[PBEsol] Fe2CoPd (P-6m2), on the lattice of Fe2CoNi: mean distance to the nearest neighbour = 2.409 Å, mean distance from the Pd site to its 12 nearest neighbours = 2.516 Å
[LDA] hafnium tin selenide HfSn₄Se₁₀ (P3̄m1): calculated smallest direct gap = 0.800 eV